{"compound": "Ba4Mn3O7(BO3)", "space_group": "Amm2, no. 38", "method": "r²SCAN+U", "hole eff. mass (b direction) [m₀]": 2.4, "mh* along c [m₀]": 7.8, "hole eff. mass (a direction) [m₀]": 14}
{"compound": "MgP2", "space_group": "P21/c", "method": "r2SCAN", "mh* along c [m₀]": 0.30, "hole eff. mass (b direction) [m₀]": 9.8, "hole effective mass perpendicular to the bc plane [m₀]": 28}